Simulation summary

| Crystal | System | Method | Remark | Energy change on ligand uptake [eV] |
|---|---|---|---|---|
| adsorbate-free amorphous Al2O3 | reaction Al* + Hacnac(g) → Al(acnac)* + H* (on O) (acnac = 4-iminopent-2-en-2-olate) at a top Al atom (originally bonded to 3 O), 1.11 nm² cell | HSE06-D3(BJ)//r2SCAN+rVV10 | not checked against measurements; one patch of a glass that a learned potential made | -2.65 |
| fluorinated monoclinic HfO2(-111), with 18.3 F per nm² | reaction Hf* + F* + Al(CH3)3(g) → Hf(CH3)* + AlF(CH3)2(g) at a top Hf atom (originally bonded to already come out onto the surface, 6.3 Å from its site, and has 6 F), in a rebuilt form of the surface, 1.31 nm² cell | r2SCAN+rVV10 | not checked against measurements; the surface has many rebuilt forms, and lower ones may exist; the surface is metastable, as it has a lower form | 0.24 |
| α-AlF3(01-12) + 1 AlF3 | reaction Al* + TMEDA(g) → Al(TMEDA)* (TMEDA = tetramethylethylenediamine) at the added Al atom (originally bonded to 5 F), 1.92 nm² cell | HSE06-D3(BJ)//r2SCAN+rVV10 | not checked against measurements | -2.63 |